{"compound": "bromellite (BeO)", "system": "Mg interstitial defect", "method": "HSE06", "remark": "the carriers may be the host's own; a lower state may be missing; the guest may have taken a host atom's site; the host's gap may be too narrow; this method missed its lab check", "(+2/0) charge transition level above the VBM [eV]": 6.46, "(+2/0) charge transition level below the CBM [eV]": 3.10}
{"compound": "Ge(100)-(2×1), with one Cl on each dimer atom", "system": "etch step H(g) → H (on its neighbour Ge), with the surface's Ge-Ge parted (the first reaction of H• near the Ge-Ge back bond of (*Ge)2(*GeCl)GeCl), 1.28 nm² cell", "method": "r2SCAN+rVV10", "d(Ge–H) of the new bond in the product [Å]": 1.55}
{"compound": "reaction of [BF(OH)₃]⁻ with HF in water to give [BF₂(OH)₂]⁻ and H₂O", "method": "PBE0-D3(BJ)/SMD//B3LYP-D4 with no outer waters", "remark": "not checked against measurements, and ωB97M-V/SMD's mean absolute error on binding constants is 8.1 log units", "log_10 K (25 °C)": 9.0}
{"compound": "an adatom of Hf on free-standing monolayer 2H-WSe2", "method": "rev-vdW-DF2", "remark": "the same atoms are lower as another defect; not checked against measurements", "binding energy of the free neutral atom to the sheet (positive if bound) [eV]": 1.63}
{"compound": "NbI₅(g) + 13/2 Si₂H₆(g) → NbSi₂(s) + 5/4 SiI₄(g) + 39/4 SiH₄(g)", "method": "CCSD(T) with measured sublimation enthalpies and rev-vdW-DF2's formation energy of the solid", "reaction enthalpy at 298 K [eV]": -3.95}
{"compound": "clean TiN (100) facet", "system": "bis(ethylcyclopentadienyl)ruthenium adsorbed on a full inhibitor layer of pyridine (bound by pyridine → C5H4N* + ½ H2; 4.5 per nm²), 1.78 nm² surface unit cell, gas-phase pressure of 10 Pa", "method": "transition-state theory on optB88-vdW//r2SCAN+rVV10", "remark": "not checked against measurements; with estimated vibrations", "log10 of the equilibrium fractional coverage by the intact molecule at 250 °C, ignoring reactions": -7.0}
{"compound": "elementary step CH₂N* + * → HCN* + H* on Mo₅Si₃(110) with Si termination", "method": "harmonic transition-state theory on r2SCAN+rVV10//rev-vdW-DF2", "remark": "the same calculation in rev-vdW-DF2 missed its lab check on barriers; the barrier may be too low, as DFT didn't follow the whole path", "log10 of the rate constant of the forward reaction in s⁻¹ at 200 °C": 2.5, "log10 of the rate constant of the forward reaction in s⁻¹ at 300 °C": 4.4, "log10 of the rate constant of the forward reaction in s⁻¹ at 400 °C": 5.8, "log10 of the reverse rate constant in s⁻¹ at 300 °C, per site at unit coverages": 6.4}
{"compound": "amorphous Ga-Zn-O with Ga:Zn = 1:5", "system": "Ga atom (neighbours O at 1.81, 1.84, 1.87 and 1.89 Å; nearest metal Zn at 2.84 Å; 4.74 Å from the defect) at an O vacancy (charge +1; the missing O was bonded to 1 Ga and 2 Zn; nearest metals Zn at 1.5 Å, Zn at 1.8 Å, Ga at 2.9 Å, Zn at 3.0 Å and Zn at 3.5 Å)", "method": "HSE06 on r2SCAN geometries", "remark": "not checked against measurements; a learned potential made the glass; it may ionize in a larger cell; this method's Ga and In couplings were 30 to 70% too small in two measured radicals; the isotropic part lacks core polarization; this form is never the stable one in HSE06", "isotropic hyperfine parameter for ⁶⁹Ga [MHz]": 70.1, "⁶⁹Ga principal hyperfine coupling (smallest in magnitude) [MHz]": 67.8, "⁶⁹Ga hyperfine coupling Ayy (intermediate-magnitude principal value) [MHz]": 67.8, "⁶⁹Ga HFC tensor principal value of greatest magnitude [MHz]": 74.8}
{"compound": "Ir_4/α-cristobalite SiO₂(101), F coverage 4.9 per nm²", "system": "energetically preferred flat adsorption geometry", "method": "r2SCAN+rVV10", "remark": "the flat form isn't level", "minimum Ir–Ir distance within the cluster [Å]": 2.25, "distance to the nearest surface F atom [Å]": 2.31, "qB(cluster) [e]": 0.08, "net Hirshfeld spin moment of the cluster [Bohr magnetons]": 6.0, "adhesion energy from a single-point free-cluster reference at the supported geometry (positive if bound) [eV]": 1.01}
{"compound": "the second transition state in the aqueous cleavage of the Si-N bond of Si(NHSiH3)3-NH2 (a cluster model of silicon nitride) by acid hydrolysis with H3O⁺", "system": "3 further explicit waters, etchant at 1 mol/L, associative path; at this point: Si-N breaks and H transfer", "method": "B3LYP-D4/C-PCM", "Si–N_LG distance (LG: leaving group) [Å]": 2.742, "magnitude of the imaginary wavenumber [cm-1]": 109}
{"compound": "isolated neutral F–Pb atom pair", "system": "lowest electronic state found, unrestricted calculation", "method": "scalar-relativistic r2SCAN", "2M_S at R = 0.25 Å": 3, "2M_S at R = 0.3 Å": 3, "2M_S at R = 0.4 Å": 3, "2M_S at R = 0.45 Å": 3, "2M_S at R = 0.5 Å": 3, "2M_S at R = 0.6 Å": 3}
{"compound": "hydroxylated monoclinic ZrO2(-111), with 4.5 bridging OH per nm², carrying the product of O-H* + Ru(tmm)(CO)3 → O-Ru(CO)3(tmm·H)*", "system": "reaction Ru(CO)3(tmm·H)* + H2 → RuH(CO)3(tmm·H)* + H* (with that H on an atom that held the fragment), A = 1.33 nm² per cell", "method": "rev-vdW-DF2//r2SCAN+rVV10", "remark": "not checked against measurements; the reference surface relaxed to a lower form; the surface rearranged as it relaxed", "ETS relative to the separated reactants [eV]": 1.13, "reaction energy from the separated reactants to the adsorbed products [eV]": -0.34}
{"compound": "B₂H₆ on the 2×1 Si(100) surface, each dimer half OH- and half H-terminated, with the OH ends all on one side of the row", "system": "molecularly adsorbed at 0.85 per nm²", "method": "RPBE-D3//r2SCAN+rVV10", "remark": "not checked against measurements", "ΔE_ads (negative means binding) [eV]": -0.23}
{"compound": "gaseous Mo(NMe2)2", "system": "name: bis(dimethylamido)molybdenum", "method": "binary-encounter-Bethe (BEB) theory on Hartree-Fock orbitals with an ωB97M-V threshold", "remark": "not checked against measurements; Hartree-Fock's electronic state may differ from DFT's", "peak value of the total electron ionisation cross-section Q_ion [Å²]": 21.0, "peak position of the electron-impact ionization cross section [eV]": 74}
{"compound": "4H-SiC", "system": "Nb atom occupying a Si lattice site, 4H phase, silicon k position, q = +1, 1×10²⁶ defects/m³, no scattering by free electrons or holes", "method": "HSE06 (partly with r2SCAN force constants) + T-matrix and Boltzmann transport", "remark": "the same calculation in r2SCAN missed its lab check on dopants that give free carriers; the defect's scattering is probably a little low; from a small supercell, whose images affect the defect strongly", "lattice thermal conductivity perpendicular to the c axis at 300 K [W/m·K]": 188, "lattice thermal conductivity along the c axis at 300 K [W/m·K]": 160}
{"compound": "zinc oxide ZnO", "system": "oxygen monovacancy (V_O), direction-averaged, at a neutral defect density of 1e20 cm^-3", "method": "r2SCAN + T-matrix and Boltzmann transport", "remark": "this method missed its lab check; a lower structure may have been missed; this charge state may not be the stable one", "lattice thermal conductivity (T = 300 K, boundary mean free path Λb = 20 nm) [W/m·K]": 9.09, "lattice thermal conductivity (T = 300 K, boundary mean free path Λb = 100 nm) [W/m·K]": 15.9, "lattice thermal conductivity (T = 300 K, boundary mean free path Λb = 1000 nm) [W/m·K]": 24.6}
{"compound": "rutile SnO2", "system": "stress-free, space group P42/mnm", "method": "r2SCAN+rVV10", "remark": "not checked against measurements", "fractional contribution of oxygen to the valence band edge": 1, "fraction of Sn character at the bottom of the conduction band": 0.58, "fraction of O character at the bottom of the conduction band": 0.42}
{"compound": "monoclinic HfO2(010) between W(110) electrodes with 5.6 more O per nm²", "system": "O atom (bonded to 2 Hf at 2.00 to 2.06 Å and 1 W at 2.01 Å; 1.9 Å into the monoclinic HfO2(010) from the electrode's outer plane) in a stack", "method": "PBEsol ΔSCF on r2SCAN geometries", "remark": "atoms' shifts narrowly missed their lab check; one small model of the interface; the shift's zero is unsure by a few tenths of an eV", "core-level shift (CLS) of O 1s from its mean binding energy in (010)-oriented monoclinic HfO₂ between 3 and 5.5 Å from the metal [eV]": -0.53, "O 1s core-level shift in the initial-state approximation, relative to the average for atoms 3 to 5.5 Å from the metal in monoclinic HfO₂(010) [eV]": -0.14, "final-state (screening) contribution to the O 1s binding energy shift with respect to the average in monoclinic HfO₂(010) at 3–5.5 Å from the metal [eV]": -0.39}
{"compound": "wurtzite GaN", "space_group": "P63mc", "system": "interstitial Ir, net spin 1 μB at charge +2 and 0 μB at charge +1", "method": "HSE06", "remark": "one charge is never the lowest (negative U)", "mass-weighted structural difference ΔQ = (Σ mi ΔR_i²)^½ between charge states +2 and +1 [amu^½ Å]": 1.57, "maximum ionic displacement between the +2 and +1 charge states [Å]": 0.12}
{"compound": "α-Al₂O₃", "space_group": "R3̄c", "system": "B interstitial defect, dopant-favourable growth limit, μ_B − μ_B(elemental) = 0 eV", "method": "r2SCAN with HSE06 band edges", "remark": "a lower state may be missing; an unsure finite-size correction; not checked against measurements", "defect formation energy ΔHD,q (q = +3, EF = EV) [eV]": -8.64, "formation energy ΔEf with the Fermi level at the center of the bandgap [eV]": 3.52}
{"compound": "intermetallic Al₃Zr", "space_group": "I4/mmm", "system": "Cl interstitial defect, D0₂₃ structure", "method": "RPBE + defect scattering theory", "remark": "not checked against measurements; a host atom left its site as it relaxed", "Δρ0,avg/c in the dilute limit [μΩ cm per at.%]": 45.7}
{"compound": "intermetallic Al₃Sc", "space_group": "Pm3̄m", "system": "Clᵢ diffusion", "method": "r2SCAN", "remark": "not checked against measurements", "3D migration energy barrier Em without zero-point correction [eV]": 0.50, "activation barrier for 3D migration including zero-point vibrational energy [eV]": 0.51}
{"compound": "bare Pt(111)", "system": "bis(cyclopentadienyl)dimethylhafnium adsorbed, 1.07 nm² cell", "method": "transition-state theory on rev-vdW-DF2//r2SCAN+rVV10", "remark": "this method missed its lab check on desorption; a lower, reacted state exists; its electronic state is in doubt", "Ea(molecular desorption, 250 °C) in the Arrhenius rate law [eV]": 1.52, "log10(k_des/s⁻¹) for molecular desorption at 150 °C": 1.6, "log10(k_des/s⁻¹) for molecular desorption at 250 °C": 5.1, "log10(k_des/s⁻¹) for molecular desorption at 350 °C": 7.4, "log10(k_des/s⁻¹) for molecular desorption at 450 °C": 9.1}
{"compound": "(110)-oriented rock-salt MgO/CaO superlattice", "system": "3 and 1 cation planes in turn, stress-free, space group Pmmm, pseudocubic axes a ≤ b, single domain at 0 K and fixed strain", "method": "PBEsol", "remark": "not checked against measurements; r2SCAN+rVV10 misses the rise in permittivity seen in real (Be,Mg)O films", "dielectric constant κ normal to the layers, averaged over the field range ±1 MV/cm": 13.3, "electric-field-induced polarisation along the stacking direction at 1 MV/cm [μC/cm2]": 1.09, "energy-storage density W at E = 1 MV/cm (E ⊥ layers) [J/cm³]": 0.54}
{"compound": "amorphous In-Zn-O with In:Zn = 1:3", "system": "Zn atom (bonded to 4 O at 1.93 to 2.08 Å), defect-free, melt-quenched sample 2", "method": "HSE06 on r2SCAN geometries", "remark": "such values missed their lab check; a learned potential made the glass; the sign means little, as η is near 1", "QCC C_Q for Zn-67 [MHz]": -21.9}
{"compound": "addition reaction WOF₄ + HCl → W(OH)ClF₄ in the gas phase", "method": "transition-state theory with Eckart tunneling on PBE0-D3(BJ)//ωB97X-D3(BJ)", "remark": "not checked against measurements; may be far slower at low pressure", "log10 of the high-pressure-limit rate constant (cm³ molecule⁻¹ s⁻¹) at 100 °C": -23.1, "log10 of the high-pressure-limit rate constant (cm³ molecule⁻¹ s⁻¹) at 200 °C": -21.0, "log10 of the high-pressure-limit rate constant (cm³ molecule⁻¹ s⁻¹) at 300 °C": -19.6, "log10 of the high-pressure-limit rate constant (cm³ molecule⁻¹ s⁻¹) at 400 °C": -18.6}
{"compound": "reaction Ru(PhEt)(chd)(g) → Ru(s) + 5/6 cyclo[C(CHCH2)CHCHCHCHCH](g) + C6H6(g) + 4/3 CH4(g)", "system": "PhEt: ethylbenzene, chd: 1,3-cyclohexadiene", "method": "RPBE//rev-vdW-DF2", "remark": "this method missed its lab check, putting depositions too far uphill", "ΔE_elec of reaction [eV]": -1.69, "ΔrG at 200 °C, pi = 1 bar for every gas [eV]": -3.50, "ΔrG at 300 °C, pi = 1 bar for every gas [eV]": -3.85, "ΔrG at 400 °C, pi = 1 bar for every gas [eV]": -4.19}
{"compound": "gaseous Co(CO)2", "system": "name: dicarbonylcobalt", "method": "ωB97M-V//ωB97X-D3(BJ)", "Co 3d weight in the hole orbital created by vertical ionization [%]": 66, "Co 4s weight in the hole orbital created by vertical ionization [%]": 33, "RMS radius of the orbital vacated by vertical ionization [Å]": 1.2}
{"compound": "NH₂/NH₃-terminated AlN(0001) (3:1, one ligand on every top Al) after NH₂-to-Cl exchange at 9.0 sites/nm²", "system": "surface area of 1.00 nm² per cell", "method": "r2SCAN+rVV10", "remark": "from a provisional projection; the polar slab has an unscreened field", "back-bond strength as mean ICOHP before modification, Al–N bonds that stay intact at surface Al bonding to 1 added Cl [eV]": -5.66, "mean ICOHP per intact Al–N back bond in the modified surface, surface Al carrying 1 added Cl [eV]": -5.46}
{"compound": "the reaction Al(CH3)2* → Al(CH3)* + CH3* on Mo(321)", "method": "rev-vdW-DF2", "remark": "this method puts whole depositions too far uphill", "reaction energy with each species adsorbed separately [eV]": -0.67}
{"compound": "reaction TiBr4(g) + 7/2 [AlCl3]2(g) + 13/2 H2(g) → Al3Ti(s) + 4 AlBrCl2(g) + 13 HCl(g)", "method": "CCSD(T) with measured sublimation enthalpies and rev-vdW-DF2's formation energy of the solid", "reaction enthalpy at 298 K [eV]": 16.76}
{"compound": "polar orthorhombic ZrO₂ (space group 29) with a cation-site Ce fraction of 6.25%", "system": "ε_biax = 0%, (001) film, one Zr₃₀Ce₂O₆₄ SQS, monodomain, axes: 1 long, 3 along P (P = 0 in fluorite)", "method": "LDA", "remark": "not checked against measurements", "e33 piezoelectric coefficient [C/m²]": -1.89, "e31 piezoelectric coefficient [C/m²]": -1.12, "e32 piezoelectric coefficient [C/m²]": -1.72, "e15 piezoelectric coefficient [C/m²]": -0.13, "e24 piezoelectric coefficient [C/m²]": 0.78}